{"formula": "Cu3TaS3Te", "sg": "R3m", "case": "-1% uniaxial strain along [1-100]", "xc": "PBEsol", "directional harmonic mean hole mass ⟨1/mh*⟩⁻¹ [m₀]": 0.569, "strain energy per atom [meV/atom]": 0.446, "longitudinal stress in uniaxial tension (+) or compression (−) [GPa]": -0.608}
{"formula": "trigonal Ta₆PdSn", "sg": "P3, no. 143", "xc": "PET-OMAD-S (machine-learned potential)", "remark": "without LO-TO splitting", "highest phonon wavenumber at q = 0 (without LO–TO splitting) [cm^-1]": 225}
{"formula": "rhombohedral VS₂H", "sg": "R3m, no. 160", "case": "lattice fixed to that of NbS₂H", "xc": "r2SCAN+D3(BJ)", "computed direct gap Eg,dir [eV]": 1.233}
{"formula": "ZnGa2Se4", "sg": "Fd-3m", "xc": "HSE06", "V/N [A^3/atom]": 22}
{"formula": "cubic Ru₆CoRh", "sg": "Pm3̄, no. 200", "xc": "SevenNet-l3i5 (machine-learned potential)", "remark": "without LO-TO splitting", "highest phonon wavenumber at q = 0 (without LO–TO splitting) [cm^-1]": 223}
{"formula": "HfFe4Zn2Ge", "sg": "P4/mmm", "xc": "r²SCAN", "elastic tensor component C44 [GPa]": 51.58, "highest spin moment of any atom [μ_B]": 2.359}
{"formula": "monoclinic BiTaO₄ (bismuth tantalate)", "sg": "P2/c, no. 13", "xc": "r²SCAN", "directional harmonic mean hole mass ⟨1/mh*⟩⁻¹ [m₀]": 0.861, "G_Hill [GPa]": 58.51, "E_Hill [GPa]": 152.4, "Poisson's ratio (Hill)": 0.303, "vL (polycrystal) [km/s]": 4.694}
{"formula": "cubic C₄H₁₂Br₄FeP", "sg": "F4̄3m, no. 216", "case": "ε_biax = +1% in the (001) plane", "xc": "TASK", "computed bandgap [eV]": 2.3}
{"formula": "Sc5MnPd4", "sg": "P4/mmm", "case": "spins ferromagnetic", "xc": "r²SCAN", "net spin moment [μB per atom]": 0.3}
{"formula": "Co7Ag", "sg": "Fm-3m", "case": "on the lattice of Rh7Ag", "xc": "r2SCAN+rVV10", "net spin moment [μB per atom]": 1.8}
{"formula": "Sn2GeC", "sg": "I-42d", "xc": "rSCAN", "remark": "doubtful: the gap is so narrow that the bands may be crossed or inverted", "computed direct gap Eg,dir [eV]": 0.070}
{"formula": "hexagonal V₄C₂InSn", "sg": "P6̄m2, no. 187", "xc": "SCAN", "remark": "doubtful: it includes the strain energy of another functional's geometry", "ΔHf [eV per atom]": -0.4}
{"formula": "monoclinic TaWPtS₆", "sg": "Cm, no. 8", "xc": "BEEF-vdW", "computed bandgap [eV]": 0.0}
{"formula": "rhombohedral BiRuF₆", "sg": "R3̄, no. 148", "xc": "LDA", "remark": "doubtful: it includes the strain energy of another functional's geometry", "ΔHf [eV per atom]": -2.1}
{"formula": "rhombohedral PbIn₂SnO₆", "sg": "R3̄, no. 148", "xc": "PBEsol", "remark": "doubtful", "directional harmonic mean hole mass ⟨1/mh*⟩⁻¹ [m₀]": 1.377}
{"formula": "cubic AgSbAs", "sg": "P2₁3, no. 198", "case": "at p = 1 GPa", "xc": "HSE12s", "computed bandgap [eV]": 0.0}